crystal & symmetry & case & functional & theoretical largest eigenvalue gap in the neighborhood of the Fermi level [eV] & theoretical highest occupied to lowest unoccupied eigenvalue gap [eV] \\
\hline
BeCd3S4 & I-42m & Br atom occupying a S lattice site (Br(S)), Br doping level: 12.5% & PBEsol & 1.451 & 0.000 \\